surface obtained by adding 11.2 H atoms per nm² to the bare (100) face of TiN, recoil ejection of NH3 from the surface, NH₃ launched as a whole with 1.129 eV along the outward normal, its N having 1 bond to surface Ti and lying 0.49 Å below the outermost atom, 0.71 nm² surface cell, T = 0 K, single trajectory by r2SCAN molecular dynamics (remark: may be off, as the trajectory didn't conserve energy well) -> kinetic energy of the NH3 along the normal (at 16.3 fs) 0.76 eV, kinetic energy of the NH3 along the normal (at 34.3 fs) 0.44 eV, kinetic energy of the NH3 along the normal (at 61.3 fs) 0.26 eV, kinetic energy of the NH3 along the normal (at 92.8 fs) 0.20 eV, kinetic energy of the NH3 along the normal (at 127.3 fs) 0.17 eV